Fe3Pt2Ni (space group C2/m, monoclinic) by r2SCAN → energy of formation -0.2 eV/atom
Ta2Co3Ni3Al4 (space group I4/mmm, tetragonal) by LAK (remark: doubtful: it includes the strain energy of another functional's geometry) → energy of formation -0.3 eV/atom
VMo (space group P4/nmm, tetragonal) by LDA (remark: doubtful: it includes the strain energy of another functional's geometry) → energy of formation -0.1 eV/atom
Ag5AuGe2 (space group Amm2, orthorhombic) by r2SCAN (remark: doubtful: it includes the strain energy of another functional's geometry) → energy of formation 0.1 eV/atom
Ag6SiSO8 (space group I41/amd, tetragonal) by r2SCAN+D3(BJ) → energy of formation -1.1 eV/atom
Sc6Sb5Te (space group C2/m, monoclinic) by r2SCAN → energy of formation -1.2 eV/atom
UB12 (space group Fm-3m) by HSE06 (remark: doubtful: it includes the strain energy of another functional's geometry) → energy of formation -0.3 eV/atom; vs measured: formation enthalpy = -103.5 kcal/mol, or -0.3452 eV/atom (298 K)
BaSrPt (space group F-43m, cubic) by SevenNet-l3i5+D3(BJ) (machine-learned potential) → energy of formation -0.6 eV/atom
SrZnSb2 (space group I4/mmm, tetragonal) by r2SCAN+D3(BJ)+SOC (remark: doubtful: it includes the strain energy of another functional's geometry) → energy of formation -0.7 eV/atom
ordered W0.75Mo0.25STe (space group Cm, monoclinic), two-dimensional crystal, 1 layer thick by MACE-MPA-0 (machine-learned potential) (remark: doubtful: it includes the strain energy of another functional's geometry) → energy of formation -0.4 eV/atom
Ba2SeH2 (space group P-3m1) by HSE06 → energy of formation -1.2 eV/atom
PbCd3Se4 (space group I-42m, tetragonal) by MACE-MPA-0 (machine-learned potential) → energy of formation -0.6 eV/atom
CaBiO3 (space group P21/c, monoclinic) by MACE-MPA-0 (machine-learned potential) → energy of formation -2.0 eV/atom
ordered GaP0.5Sb0.5 (space group Pmc21, orthorhombic) by LDA → energy of formation -0.2 eV/atom
Y4Pd2Ag (space group R-3m) by PET-OMat-S (machine-learned potential) → energy of formation -0.6 eV/atom
Cu2HfSe2S (space group P21/m, monoclinic) by LDA (remark: doubtful: it includes the strain energy of another functional's geometry) → energy of formation -0.8 eV/atom
UNI (space group P4/nmm, tetragonal), two-dimensional crystal, 1 layer thick by r2SCAN+D3(BJ) → energy of formation -1.7 eV/atom
LaAg2Zn (space group R-3m, rhombohedral) by OFR2 (remark: doubtful: it includes the strain energy of another functional's geometry) → energy of formation -0.2 eV/atom
Ca4MgTeS4 (space group Immm, orthorhombic) by SCAN (remark: doubtful: it includes the strain energy of another functional's geometry) → energy of formation -2.1 eV/atom
HfGeO4 (space group P21212, orthorhombic) by PBEsol → energy of formation -2.6 eV/atom
La2OS2 (space group Cmc21, orthorhombic) by PBEsol → energy of formation -2.7 eV/atom
TaW5Mo4 (space group P4/mmm, tetragonal) by PBEsol → energy of formation 0.0 eV/atom
Y2PdAs2 (space group P63mc, hexagonal) by HSE06 (remark: doubtful: it includes the strain energy of another functional's geometry) → energy of formation -1.6 eV/atom
Hf2Ag7Au (space group Amm2) by PBEsol (remark: doubtful: it relaxed to a cell whose proportions differ from the given one's by over 8%) → energy of formation 0.0 eV/atom
Y2C3N6 (space group C2/m, monoclinic) by r2SCAN → energy of formation -1.0 eV/atom
CaPdGe2 (space group Cmcm, orthorhombic) by PBEsol → energy of formation -0.7 eV/atom
ordered Cd0.5Hg0.5BeTe2 (space group I-42m, tetragonal) by PET-MAD-S 1.6 (machine-learned potential) → energy of formation -0.4 eV/atom
Ti4TaAl5 (space group P2/m) by r2SCAN → energy of formation -0.4 eV/atom
Ca2GaAl2 (space group C2/m, monoclinic) by r2SCAN+SOC (remark: doubtful: it includes the strain energy of another functional's geometry) → energy of formation -0.4 eV/atom
TiRuP (space group P-62m, hexagonal) by LDA (remark: doubtful: it includes the strain energy of another functional's geometry) → energy of formation -1.1 eV/atom
ordered Hf0.25Zr1.75N (space group P3m1, trigonal) by PBEsol → energy of formation -1.3 eV/atom
Ba4Ca2SnGeTe8 (space group C2/m) by mBEEF (remark: doubtful: it includes the strain energy of another functional's geometry) → energy of formation -1.4 eV/atom